{"compound": "disilicon dinitride oxide (Si2ON2)", "space_group": "Cmc21", "system": "F_O", "method": "r²SCAN", "remark": "this charge state isn't settled", "F–Si nearest-neighbour bond length for charge -2 [Å]": 1.79, "off-center distance of the F dopant, charge state -2 [Å]": 1.59}
{"compound": "diamond cubic elemental silicon", "system": "F_i", "method": "r²SCAN", "F–Si nearest-neighbour bond length for charge +1 [Å]": 1.76}